Simulation summary

GGA-PBEsol run on Rh2InSn [P4/mmm] finished: resistivity at 300 K = 20.9 μΩ cm
HISS run on InScCu4 [F-43m] finished: lowest optical phonon at the zone centre (negative if imaginary) = 104.3 cm⁻¹
LDA run on InGa4N5 [R3m] (remark: doubtful: it includes the strain energy of another functional's geometry) finished: formation energy = -0.61 eV per atom
LDA run on MgCN2 [P6_3/mmc], shear strain of +2.25% between the [1-100] and [0001] directions finished: mean electronic relative permittivity = 3.365, long-wavelength refractive index (mean over directions) = 1.835
r²SCAN+D4 run on Cs3KAu2P2 [Pm] finished: hole mass (harmonic mean over directions) = 1.292 m_e
PET-OMat-S (machine-learned potential) run on HfZr3Zn2 [P4mm] (remark: without LO-TO splitting) finished: highest zone-center phonon frequency = 187 cm⁻¹
HSE12s run on Co2RuSn [Fm-3m] finished: volume = 14.9 Å³ per atom
rVV10 run on AlSiTe [R-3m] (remark: without LO-TO splitting) finished: highest zone-center phonon frequency = 466 cm⁻¹